First-principles data

Within LDA, tetragonal Mn6Hg2CN (P4/mmm, tetragonal) is found to have a net magnetic moment μ of 1.54 μB per atom.
triclinic Y2TaNbO8 (P1, triclinic) (1 + 1 superlattice) was studied in PBE, where its hole effective mass (harmonic mean over directions) equals 1.906 mₑ.